When the reaction IrCp(CO)2* → IrCp(CO)* + CO* on Ir(111) precovered with 5.6 NH per nm² (1.61 nm² cell) is calculated with r²SCAN+rVV10//rev-vdW-DF2 (remark: the same calculation in rev-vdW-DF2 missed its lab check on clean surfaces' barriers; the layer has a lower arrangement that the search missed; counts from the reactant's rearranged layer; the top may be too high, as its layer is in a higher form than the reactant's; the search may have missed a lower arrangement of the layer; it binds differently on the clean surface), the energy of the transition state less that on the clean surface, both relative to the gas is 1.47 eV.
When the reaction Ru(cymene)(chd)* + O* → Ru(cyclo[C(C(CH3)2)CHCHC(CH3)CHCH])(chd)* + OH* on Ru(0001) precovered with 7.5 O per nm² (1.59 nm² cell, chd: 1,3-cyclohexadiene, cymene: p-cymene) is calculated with rev-vdW-DF2 (remark: this method missed its lab check on clean surfaces' barriers; it binds differently on the clean surface; the clean surface's cell may differ in width), the energy of the transition state less that on the clean surface, both relative to the gas is 0.76 eV.
We ran rev-vdW-DF2 on (CH3)3CNH2* → (CH3)3CNH* + H* on ethylbenzene-precovered Mo(110) (1.7 molecules/nm²) (1.75 nm² cell, PhEt: ethylbenzene) (remark: this method missed its lab check on clean surfaces' barriers; the barrier may be too high, as the path starts above the reactants' lowest state; the layer rearranges into a higher form than its reference, and a lower one may exist; the search may have missed a lower arrangement of the layer; the clean surface's cell may differ in width) and found that its energy of the transition state less that on the clean surface, both relative to the gas is 0.45 eV.